We ran GGA-PBEsol on MgRu2Al3 (101) in P4/mmm (11.7 Å thick layer) and found that its work function Φ is 3.95 eV. We ran r²SCAN on Hf3BSe3 (010) in P21/m (7.1 Å thick layer) and found that its work function Φ is 4.27 eV. When a (100)-oriented film of AuCu2Zn (thickness ≈ 8 Å, Ag substituted for the outermost Au) is calculated with GGA-PBEsol, the work function Φ is 4.51 eV. When Hf5Co4Pd (110) in P4/mmm (8.8 Å thick layer) is calculated with GGA-PBEsol, the work function Φ is 3.95 eV. We ran r2SCAN+rVV10 on the (010) face of Li2PtO3 (lithium platinate) in C2/m (13.5 Å thick layer) and found that its work function Φ is 5.31 eV. We ran HSE on the (0001) surface of SnTe2 in P-3m1 (22.8 Å film) and found that its work function Φ is 5.12 eV. When ZrTaCoSi2 (100) in I-4m2 (5.7 Å thick layer) is calculated with HSE12s (remark: doubtful), the work function Φ is 4.06 eV. When TlFeS2 (100) in C2/m (15.1 Å thick layer) is calculated with r²SCAN (remark: not the ground state; doubtful), the work function Φ is 4.02 eV.